crystal, space group, theory, remark, result
Ag₈Mn₇ThF₄₈, P1̄, r2SCAN+U, -, formation energy -2.21 eV per atom
Nd₃TaN₄, C2/c, r2SCAN meta-GGA, -, volume 14.9 Å³ per atom
LiCa₂Mg₁₂Ni₄AlO₂₀, C2/m, r2SCAN+U+rVV10, -, density 4.19 g/cm³; energy above competing phases 48 meV/atom
Mg27TeSe26, F-43m, HSEsol, -, density 3.34 g/cm³; energy above competing phases 32 meV/atom
CaMg₂AsP, Pnma, r2SCAN meta-GGA, -, density 2.83 g/cm³; energy above competing phases 150 meV/atom; cohesive energy 3.35 eV/atom
Li₃TaSe₄, C2/c, r2SCAN+rVV10, -, volume 19.6 Å³ per atom
Ga5Al(BO3)6, P-3, r2SCAN meta-GGA, -, magnetic moment 0.00 μB per atom
P₁₅S₂, Pc, r2SCAN+rVV10, -, computed excess of a free layer's least direct gap over its band gap 0.00 eV; depth of a free layer's highest filled level below the vacuum's 5.33 eV; step in the vacuum level across a free layer 0.05 eV; computed excess of a free layer's band gap over the crystal's 0.64 eV; net moment of a free layer 0 μB per nm²
BiHf₄Zr₃O₁₆, P1, r2SCAN meta-GGA, -, formation energy -3.39 eV per atom
Fe₂TiAl(100) surface, Fm3̄m, r2SCAN meta-GGA, -, surface energy 1.99 J/m²
ThPaN₂, P4/mmm, r2SCAN meta-GGA, -, volume 16.2 Å³ per atom
Ti6Al2O, Fm-3m, HSE06 hybrid DFT, -, computed least direct gap 0.32 eV
Mg₅PtV₁₂O₃₆(100) surface, C2/m, r2SCAN meta-GGA, -, surface energy 0.62 J/m²
K₄Na₄Tl₃InAl₄F₂₄(110) surface, P4̄3m, "HSE06, as a correction to r2SCAN+rVV10", about 1.4 eV less on a face of like energy, ionisation energy by HSE06 6.04 eV; electron affinity by HSE06 0.56 eV
CuAu(100) surface, Pmma, r2SCAN meta-GGA, -, surface energy 1.10 J/m²
BaPbAl₄O₂(BO₃)₄(001) surface, P1̄, r2SCAN meta-GGA, -, semilocal ionisation energy 5.61 eV; semilocal electron affinity 1.10 eV